| crystal | symmetry | case | method | remark | result |
|---|---|---|---|---|---|
| β-trisilicon tetranitride | #176 | substitutional Au impurity at the Si site, in its lowest form at each charge | HSE06 | not checked against measurements | charge-state -2 relaxation volume, Fermi level pinned to the valence band edge 14.8 Å³; defect relaxation volume in charge state -2 at E_F = E_CBM 10.4 Å³ |
| tantalum trialuminide (Al3Ta) | #139 | missing Al atom, the 4d Al site, D022 structure | r2SCAN | - | defect relaxation volume (256-site supercell) -2.3 Å³; minimum distance between the vacant lattice site and Al 2.56 Å |
| indium gallium zinc oxide (InGaZnO4) | #10 | substitutional N impurity at the O site adjacent to a substitutional Al impurity at the Ga site, with its cations ordered, in its lowest form at each charge | r2SCAN | the pair may not be bound; not checked against measurements | V_rel (q = 0) -1.4 Å³ |
| monoclinic HfO2 | P21/c | Mg on Hf's site next to a vacancy of O, in its lowest form at each charge | r2SCAN | not checked against measurements | V_rel (q = 0) -1.4 Å³; strain derivative of the formation energy in charge state 0 under tensile biaxial strain in the (001) plane 20 meV/%; strain derivative of the defect formation energy under uniaxial tension along [100], charge state 0 -15 meV/% |
| tungsten mononitride (WN) | #221 | hydrogen trapped by the tungsten vacancy, H next to 3 W, host N displaced off the lattice sites | r2SCAN | rough, from a coarse k-mesh | Ω_rel 1.4 Å³ |
| rutile tin(IV) oxide | #136 | O self-interstitial, in its lowest form at each charge | HSE06 | not checked against measurements | V_rel (q = 0) 6.1 Å³; strain derivative of the formation energy in charge state 0 under tensile biaxial strain in the (001) plane -53 meV/%; strain derivative of the defect formation energy under uniaxial tension along [100], charge state 0 -11 meV/% |
| 4H-carborundum | - | substitutional Y impurity at the Si site, in its lowest form at each charge | DD-r2SCAN | not checked against measurements | V_rel (q = 0) 14.1 Å³; strain derivative of the formation energy in charge state 0 under tensile biaxial strain in the (001) plane -429 meV/%; rate of change of the formation energy with uniaxial-stress tensile strain along [100], q = 0, lowest value over orientations -176 meV/%; rate of change of the formation energy with uniaxial-stress tensile strain along [100], q = 0, highest value over orientations -161 meV/% |
| MnP-type nickel monosilicide | #62 | substitutional Mo impurity at the Ni site | r2SCAN | not checked against measurements | Ω_rel 8.9 Å³; biaxial strain coefficient of the formation energy, (001) plane, tensile strain positive -50 meV/%; slope of defect formation energy vs. axial tensile strain, uniaxial stress in the [100] direction -75 meV/% |
| ordered Hf0.5Zr0.5O2 | #7 | missing O atom adjacent to a substitutional C impurity at the O site, an ordered alloy, in its lowest form at each charge | r2SCAN | not checked against measurements | charge-state +2 relaxation volume, Fermi level pinned to the valence band edge 3.5 Å³; defect relaxation volume in charge state +2 at E_F = E_CBM 7.6 Å³; sensitivity of the defect formation energy to biaxial tensile strain in the (001) plane, charge state +2, electron chemical potential at the VBM -58 meV/%; slope of defect formation energy vs. tensile strain, uniaxial stress along [100], charge +2, Fermi level at the valence band edge -6 meV/% |
| c-diindium trioxide | - | substitutional Co impurity at the In site, in its lowest form at each charge | HSE06 | not checked against measurements | charge-state +1 relaxation volume, Fermi level pinned to the valence band edge -12.0 Å³; defect relaxation volume in charge state +1 at E_F = E_CBM -6.0 Å³ |
| diamond cubic elemental silicon | - | Cl interstitial, in the lowest form on its migration path | r2SCAN | this method missed its lab check | charge-state +1 relaxation volume, Fermi level pinned to the valence band edge 21.1 Å³; defect relaxation volume in charge state +1 at E_F = E_CBM 18.3 Å³ |
| body-centered cubic wolfram | - | Zn substitutional | r2SCAN | the same calculation in PBEsol missed its lab check | Ω_rel -1.7 Å³; biaxial strain coefficient of the formation energy, (110) plane, tensile strain positive 41 meV/%; slope of defect formation energy vs. axial tensile strain, uniaxial stress in the [100] direction 16 meV/% |
| gold (Au) | #225 | Pt substitutional | r2SCAN | - | defect relaxation volume (216-site supercell) -2.8 Å³; separation between the defect atom and its nearest Au neighbour 2.89 Å; net atomic charge of the Pt defect atom from Bader analysis -0.12 e |
| YSi | Cmcm | Y on Si's site | r2SCAN | - | defect relaxation volume (192-site supercell) 20.2 Å³; separation between the defect atom and its nearest Si neighbour 2.78 Å; off-center displacement of the Y defect atom 0.25 Å; net atomic charge of the Y defect atom from Bader analysis 0.02 e |
| wurtzite aluminium nitride | - | missing Al atom adjacent to a substitutional Sn impurity at the Al site, in the lowest form on its migration path | PBEsol | a rival form or path lies close; not checked against measurements | charge-state -2 relaxation volume, Fermi level pinned to the valence band edge 11.5 Å³; defect relaxation volume in charge state -2 at E_F = E_CBM -1.7 Å³ |
| wurtzite gallium mononitride | - | substitutional Cr impurity at the Ga site, in its lowest form at each charge | HSE06 | not checked against measurements | V_rel (q = 0) 1.2 Å³; strain derivative of the formation energy in charge state 0 under tensile biaxial strain in the (001) plane -61 meV/%; rate of change of the formation energy with uniaxial-stress tensile strain along [100], q = 0, lowest value over orientations -53 meV/%; rate of change of the formation energy with uniaxial-stress tensile strain along [100], q = 0, highest value over orientations -4 meV/% |